Q: What does Meep, on PBEsol give for V3GeN in Cmcm (gap: HSE06, wavelength: 365, period: 100, width: 30, height: 150)?
A: The wire-grid extinction ratio at 365 nm is 29.2 dB and the wire-grid transmittance at 365 nm is 65 %.